clean CoSi2(111) with the surface stacking sequence Si/Co/Si, surface Si atom (bonded to 3 Co and 3 Si, and to F of the adsorbate; level with the adsorbate-free surface's top heavy atom) beside reacted SiF4 (split into F3Si (on Co) and F (on Si)), coverage 0.91 per nm² by r2SCAN+rVV10 (remark: other products may be lower) → shortest Si–Co bond 2.27 Å, longest Si–Co bond 2.32 Å, minimum Si–Si bond length 2.57 Å, longest Si–Si bond 2.61 Å, distance from surface Si to the bonded F atom of the adsorbate 1.61 Å